First-principles data

* Mg2LaNbO6 (magnesium lanthanum niobium oxide) (space group I4/m): PBEsol V/N 14 Å³ per atom
* BeZnSe2 (space group I-42d): PET-MAD-S 1.6 (machine-learned potential) V/N 20 Å³ per atom
* In3AlSbPAs2 (space group Cm): HISS V/N 27 Å³ per atom
* ordered Ca0.25Ba0.75 (space group Fm-3m): r2SCAN V/N 59 Å³ per atom